- CuNi6O12 (copper nickel oxide) (space group C2/m), double counting: following, bands: r2scan, kelvin: 600: r2SCAN+DMFT at 600 K, paramagnetic, with an assumed rate for phonons DMFT-calculated specific electrical resistance at 600 K 337 μΩ cm
- K4Ca4Mn8Sn3Sb5 (space group P4mm), double counting: fixed, bands: r2scan, kelvin: 600: r2SCAN+DMFT at 600 K with a fixed double counting, paramagnetic, with an assumed rate for phonons DMFT-calculated specific electrical resistance at 600 K 1810 μΩ cm, paramagnetic-state thermoelectric power at 600 K from dynamical mean-field theory -36 μV K⁻¹